First-principles data

We ran HSE06 on a complex of substitutional Ge on the Ga site and substitutional Mn on the Ga site in wurtzite GaN (charge 0, spin 5/2, about C1 symmetry, nucleus: Ga with 4 N at 1.91 to 1.96 Å, 3.17 Å from the atom with the most spin) (remark: the isotropic part lacks core polarization) and found that its A_iso(⁶⁹Ga) is 8.65 MHz and its b(⁶⁹Ga) (axial hf term, A∥ = a + 2b) is 0.61 MHz.